Y diffusion along the Σ11 (113)[1-10] symmetric tilt grain boundary in fcc Ir by RPBE (remark: the same calculation in r2SCAN missed its lab check) → migration barrier of the pair of substitutional Y and a vacancy on Ir sites (along [1-10]) 3.28 eV, migration barrier of the pair of substitutional Y and a vacancy on Ir sites (along [33-2]) 3.88 eV